* MnTiF6 (Fm-3m, #225), (001) surface, 11.9 Å thick layer: r2SCAN+rVV10 largest spin moment on one atom 4.402 μB
* Ga5PAs2Sb2 (Cm): BEEF-vdW (remark: doubtful: it includes the strain energy of another functional's geometry) formation energy -0.25 eV/atom
* Cu8Al3 (C2/m), Pb substituting for Al (next to 1 Al and 11 Cu), 16.7% Pb: DFT (PBEsol) density of states within about 0.4 eV of the Fermi level 0.273 states/eV per atom
* InGaS2 (Cm), sheet, 2 layers: HSE06+D3 (remark: doubtful) ionization potential 5.91 eV